Co₇Fe (Fm3̄m, cubic), point defect Al_Fe, substituted fraction x = 1/4 by GGA-PBEsol -> electronic density of states near the Fermi level (within about 0.4 eV) 1.165 states/eV per atom, electron spin polarization in an energy window around E_F -50.12 %, total magnetic moment per cell 51.18 μB, largest single-site spin moment (m_max) 2.477 μB
ZnCaGe (P31m, trigonal), neutral point defect Zn_Ge (3-fold site), 27-atom host supercell by r2SCAN+D3(BJ)+SOC -> electronic density of states near the Fermi level (within about 0.4 eV) 0.206 states/eV per atom
GaV₂C MAX phase by vdW-DF-cx -> electronic density of states near the Fermi level (within about 0.4 eV) 0.569 states/eV per atom
BiZn₂Y₅ (I4/mcm, tetragonal) by GGA-PBEsol -> electronic density of states near the Fermi level (within about 0.4 eV) 0.948 states/eV per atom
Sr2PdCuAs2 (P-6m2), Ca substituting for Sr, 1 in 8 by r2SCAN+rVV10 (remark: doubtful) -> electronic density of states near the Fermi level (within about 0.4 eV) 0.256 states/eV per atom
Cu₃Ag₅ (Pmm2, orthorhombic), point defect Au_Ag (next to 7 Ag and 6 Cu), substituted fraction x = 1/20 by LDA -> electronic density of states near the Fermi level (within about 0.4 eV) 0.276 states/eV per atom
BiCuMg₁₄ (P6̄m2, hexagonal), point defect Mn_Mg (next to 12 Mg), substituted fraction x = 1/28 by PBEsol+SOC -> electronic density of states near the Fermi level (within about 0.4 eV) 0.451 states/eV per atom, total magnetic moment per cell 3.215 μB, largest single-site spin moment (m_max) 3.590 μB, maximum absolute site-resolved orbital moment m_orb 0.011 μB
rock-salt GaTe (Fm-3m) by N12 (remark: doubtful) -> electronic density of states near the Fermi level (within about 0.4 eV) 0.457 states/eV per atom
NbBe₃ (R3̄m, rhombohedral), point defect Hf_Nb (16-fold site), substituted fraction x = 1/12 by GGA-PBEsol (remark: doubtful: the average over energy may be far from the value at the Fermi level itself, and can even change the other way) -> electronic density of states near the Fermi level (within about 0.4 eV) 0.355 states/eV per atom
Cu₄Y₃Si₄ (C2/m, monoclinic) by r²SCAN -> electronic density of states near the Fermi level (within about 0.4 eV) 0.223 states/eV per atom
ordered AlAs₀.₅Sb₀.₅ (C2/m, monoclinic), point defect Si_Sb, substituted fraction x = 1/18 by HSE06 -> electronic density of states near the Fermi level (within about 0.4 eV) 0.309 states/eV per atom
Co4NiCu (P3m1), Fe substituting for Co (site 4 of 8), 4.17% Fe by GGA-PBEsol -> electronic density of states near the Fermi level (within about 0.4 eV) 0.943 states/eV per atom, electron spin polarization in an energy window around E_F -53.52 %, total magnetic moment per cell 43 μB, largest single-site spin moment (m_max) 2.423 μB
rock-salt scandium monoselenide by rMS-RPBEl -> electronic density of states near the Fermi level (within about 0.4 eV) 0.619 states/eV per atom
T′-La2CuO4 (I4/mmm), Pd substituting for Cu, 1 in 5 by GGA-PBEsol -> electronic density of states near the Fermi level (within about 0.4 eV) 0.317 states/eV per atom
ordered Ge₂.₅Si₁.₅C₃ (P1, triclinic), neutral point defect Geᵢ, 28-atom host supercell by LDA -> electronic density of states near the Fermi level (within about 0.4 eV) 0.100 states/eV per atom
ordered Sn₀.₅Ge₆.₅C (Cm, monoclinic), neutral point defect V_Ge (site 10 of 13), 48-atom host supercell by GGA-PBEsol -> electronic density of states near the Fermi level (within about 0.4 eV) 0.181 states/eV per atom
AlNiPtMg (F4̄3m, cubic), neutral point defect V_Pt, 32-atom host supercell by WC -> electronic density of states near the Fermi level (within about 0.4 eV) 0.443 states/eV per atom
VMoS₂Se₂ (P6̄m2, hexagonal), neutral point defect Mo_Se, 24-atom host supercell by LDA -> electronic density of states near the Fermi level (within about 0.4 eV) 0.549 states/eV per atom, electron spin polarization in an energy window around E_F -2.96 %, total magnetic moment per cell 0.691 μB, largest single-site spin moment (m_max) 0.585 μB
MoTi₂C₂Si (P6̄m2, hexagonal) by BEEF-vdW -> electronic density of states near the Fermi level (within about 0.4 eV) 0.432 states/eV per atom
PdUSb₂ (P4/nmm, tetragonal), neutral point defect Pd_Sb (4-fold site), 32-atom host supercell by r²SCAN -> electronic density of states near the Fermi level (within about 0.4 eV) 0.669 states/eV per atom, total magnetic moment per cell 0.048 μB, largest single-site spin moment (m_max) 2.334 μB
SnAlZn₂Ca (F222, orthorhombic) by r²SCAN (remark: doubtful) -> electronic density of states near the Fermi level (within about 0.4 eV) 0.240 states/eV per atom, mixing enthalpy with respect to I4/mmm CaZn₂Al₂ and I4/mmm CaZn₂Sn₂ 2.037 meV/atom
Al₅PtTi (P4/mmm, tetragonal), neutral point defect V_Al (11-fold site), 28-atom host supercell by HSE06 -> electronic density of states near the Fermi level (within about 0.4 eV) 0.336 states/eV per atom
ordered Hf₀.₅Ti₀.₅Ni₂ (F4̄3m, cubic), neutral point defect V_Ni, 24-atom host supercell by HSE06 -> electronic density of states near the Fermi level (within about 0.4 eV) 0.590 states/eV per atom
BaSrPd2Ga2 (P-3m1) by vdW-DF-C09 -> electronic density of states near the Fermi level (within about 0.4 eV) 0.708 states/eV per atom
rhombohedral perovskite CuLaO₃, point defect Sn_Cu, substituted fraction x = 1/8 by LDA -> electronic density of states near the Fermi level (within about 0.4 eV) 0.279 states/eV per atom
molybdenum mononitride (P31c, trigonal) by GGA-PBEsol -> electronic density of states near the Fermi level (within about 0.4 eV) 0.404 states/eV per atom
In₃Pd₂ (P3̄m1, trigonal), point defect Ag_In (11-fold site), substituted fraction x = 1/27 by r²SCAN -> electronic density of states near the Fermi level (within about 0.4 eV) 0.257 states/eV per atom
Rh₅Sc₂B₂Ge (P4/mbm, tetragonal), point defect As_Ge, substituted fraction x = 1/4 by GGA-PBEsol -> electronic density of states near the Fermi level (within about 0.4 eV) 0.274 states/eV per atom
AlPtMo₃Ti₃ (R3, rhombohedral) by r2SCAN+SOC -> electronic density of states near the Fermi level (within about 0.4 eV) 0.870 states/eV per atom
ZnRhSr₂ (R3m, rhombohedral), neutral point defect V_Sr (site 2 of 2), 28-atom host supercell by MS-B86bl -> electronic density of states near the Fermi level (within about 0.4 eV) 0.581 states/eV per atom
PdMoV (P4/nmm, tetragonal) by HSE06 -> electronic density of states near the Fermi level (within about 0.4 eV) 0.651 states/eV per atom
ordered MoAs₀.₅P₀.₅ (P6̄m2, hexagonal), neutral point defect V_P, 36-atom host supercell by GGA-PBEsol -> electronic density of states near the Fermi level (within about 0.4 eV) 0.544 states/eV per atom